Calculated properties

Formula	Symmetry	System	Method	Remark	Result
amorphous InGaZnO4 of low density (4.75 g/cm³)	-	O atom (bonded to 1 In and 2 Zn; 3.54 Å from the defect) at an O vacancy with one H 3.0 Å away (charge -1; as H on metal; the missing O was bonded to 2 In and 1 Zn; the metals nearest to the vacant site are In at 1.4 Å, In at 2.4 Å, Zn at 2.6 Å, Ga at 3.1 Å and In at 3.7 Å)	HSE06 on r2SCAN geometries	such values missed their lab check; a learned potential made the glass; metals trap two of the electrons, and in HSE06 such forms are almost never as stable as charge +1	quadrupole coupling C_Q of ¹⁷O -4.75 MHz
step P(CH3)3* → P(CH3)2* + CH3* on the θ phase of CuAl2, (101) facet, Al/Cu-terminated	-	-	RPBE//rev-vdW-DF2	not checked against measurements	reaction energy (each species adsorbed separately) -0.01 eV
the second transition state in the aqueous cleavage of the Si-O bond of SiF3-OTi(OH)3 (a cluster model of a silicate of Ti) by HF with H3O⁺	-	3 further explicit waters, etchant at 1 mol/L, its parts already together, associative path; at this point: Si-O forms	ωB97M-V/SMD//B3LYP-D4	-	Si-O Wiberg bond order (bond to the leaving group) 0.61; intrinsic atomic orbital charge on the central Si 2.03 e; intrinsic atomic orbital charge on the leaving O -0.74 e; Si-O Wiberg bond order (forming bond) 0.07
amorphous In-Ga mixed oxide with a molar In-to-Ga ratio of 1:1	-	In atom (bonded to 6 O; to 5 O without the defect; 3.91 Å from the defect) at an O vacancy (charge +2; the missing O was bonded to 1 In and 2 Ga; nearest metals Ga at 1.8 Å, In at 1.9 Å, Ga at 2.9 Å, Ga at 3.2 Å and In at 3.7 Å)	DFT (r2SCAN)	such values missed their lab check, which had only other elements; a learned potential made the glass	quadrupole coupling C_Q of ¹¹⁵In -197 MHz; field-gradient asymmetry η 0.55
ordered Hf0.5Zr0.5O2	Pc	W-Si pair (W_{Hf}–Si_{Hf}), an ordered alloy, in its lowest form at each charge	DFT (r2SCAN)	the supercell may bias an open shell's anisotropy; not checked against measurements	lowest principal value of the elastic dipole (positive if it expands the crystal) (charge 0) -9.7 eV; middle principal value of the elastic dipole (positive if it expands the crystal) (charge 0) 0.5 eV; highest principal value of the elastic dipole (positive if it expands the crystal) (charge 0) 8.4 eV
aluminum nitride (AlN)	-	vacancy-Si pair (V_{N}–Si_{Al}), net spin 1 μB at charge -1 and 0 μB at charge -2, in a metastable form at charge -1	HISS + one-dimensional multiphonon theory with HSE06 coupling	one charge is never the lowest (negative U); such values missed their lab check badly, and real capture can be far faster	direct multiphonon capture cross-section at 300 K (electron capture at charge -1) 4.4e-19 cm²
Si vacancy containing 2 H atoms close to the interface between Si3N4 and the underlying Si(001)	-	1.2 Å into the Si from interface 1	hybrid DFT (HSE06)	one site in one model; includes a wider rearrangement of the stack; the carrier is trapped on other atoms nearby; not checked against measurements	binding energy (positive if bound) relative to 2 separate atoms of interstitial H 8.5 Å into the Si (Fermi level at mid-gap of Si) 4.58 eV; binding energy (positive if bound) relative to 2 separate atoms of interstitial H 8.5 Å into the Si (Fermi level at the CBM of Si) 3.96 eV
SiH2I(ads) → SiHI(ads) + H(ads) on CoSi2(110) with mixed Co/Si termination	-	-	rev-vdW-DF2	this method missed its lab check	activation barrier from the adsorbed reactant 0.14 eV
GaN(0001) with its top Ga layer fully capped by OH and H2O in a 3:1 ratio	-	F atom (in F6Mo; bonded to Mo, and to Ga of the surface; one of 2 alike) of reacted MoF6 (turned into F6MoO (with O from the slab, on Ga)), coverage 0.95 per nm²	PBEsol ΔSCF on r2SCAN+rVV10 geometries	its lab check passed, but had no case like this; the slab has an unscreened polarization field; the surface is metastable, as it has a lower form; the slab's own field lowers the top's lines by roughly 0.2 eV against the substrate's; other products may be lower	core-level F 1s binding energy (from the vacuum level of the adsorbate-free surface, calibrated to one measured line) 689.88 eV
a rearranged form of bare monoclinic ZrO2(001), after adsorbing 11.2 HBr per nm²	-	1.07 nm² cell	r2SCAN+rVV10	a rebuilt layer, which a real surface needn't reach	number of broken back bonds in the cell 10
bare Cu(111) slab	-	Ni atom (in C3NiO3; bonded to 3 C, and to 3 Cu of the surface) of the adsorbed product of the step Ni(CO)4 → Ni(CO)3* + CO*, coverage 1.14 per nm²	PBEsol ΔSCF on r2SCAN+rVV10 geometries	not checked against measurements; the product may have lower forms; less sure for a transition metal in a compound	core-level Ni 2p3/2 binding-energy shift (relative to Ni bonded to 4 C in gaseous Ni(CO)4, after adding the adsorbate-free surface's work function) -2.74 eV
the reaction Ta((CH3)3CN)(N(CH3)2)3* → Ta(N(CH3)2)3* + (CH3)3CN* on N-terminated ε-TaN(10-11)	-	-	RPBE//rev-vdW-DF2	a much lower path may exist	activation barrier from the adsorbed reactant 1.41 eV; energy of the transition state relative to the gas-phase reactant 0.37 eV
amorphous Ga-Zn oxide (Ga:Zn = 2:1)	-	O atom (neighbours Ga at 1.83 Å (which has 3 O), Ga at 1.88 Å (4 O), Zn at 2.17 Å (4 O); 3.16 Å from the defect) at an O vacancy holding one H (charge 0; as H on metal; the missing O was bonded to 2 Ga and 2 Zn; nearest metals Ga at 1.8 Å, Ga at 2.0 Å, Zn at 2.1 Å, Zn at 2.7 Å and Zn at 2.8 Å)	HSE06 on r2SCAN geometries	not checked against measurements; a learned potential made the glass; this form is never the stable one in HSE06	isotropic ¹⁷O hyperfine coupling -53.1 MHz; principal ¹⁷O hyperfine value (smallest in size) -46.1 MHz; principal ¹⁷O hyperfine value (middle in size) -46.3 MHz; principal ¹⁷O hyperfine value (largest in size) -66.9 MHz
OsAl	Pm-3m	Os-site Re (Re_{Os})	DFT (r2SCAN)	-	Bader charge of Re -1.54 e; magnetic moment of Re 0 μB; relaxation volume 1.3 Å³; shortest Re-Al distance 2.65 Å; shortest Re-Os distance 2.94 Å
amorphous In-Ga mixed oxide with a molar In-to-Ga ratio of 2:1	-	Ga atom (bonded to 4 O; 2.89 Å from the defect) at interstitial H (charge -1; as a hydroxyl; nearest metals In at 2.5 Å, Ga at 2.7 Å, In at 2.8 Å, In at 2.8 Å and Ga at 2.9 Å)	DFT (r2SCAN)	not checked against measurements; a learned potential made the glass; it may ionize in a larger cell; metals trap two of the electrons, and in HSE06 such forms are almost never as stable as charge +1; includes a lasting rearrangement of the glass; without the cell's charged background, about 0.2 eV higher per unit of positive charge; with the core hole its sign may differ	initial-state Ga 1s binding-energy shift (relative to its element's mean in the defect-free film) -0.34 eV; initial-state Ga 1s binding-energy shift (relative to the same atom without the defect) -0.69 eV
H3PO4-assisted hydrolysis of the Si–O bond in Si(OH)3-OAl(OH)2(H2O) (aluminum silicate cluster model) in aqueous solution	-	3 further explicit waters, etchant at 1 mol/L, associative path	ωB97M-V/SMD//B3LYP-D4	this method missed its lab check; the metal has fewer neighbors than in many solids, so may react far more easily than its film; the metal may hold too few waters; forms with a further bridge, which can be much lower, were left out	gas-phase electronic part of the Gibbs energy barrier at 25 °C 31.1 kJ/mol; continuum solvation part of the Gibbs energy barrier at 25 °C 63.1 kJ/mol; zero-point part of the Gibbs energy barrier at 25 °C -10.4 kJ/mol; thermal enthalpy part of the Gibbs energy barrier at 25 °C -2.2 kJ/mol; entropic (-TΔS) part of the Gibbs energy barrier at 25 °C 2.4 kJ/mol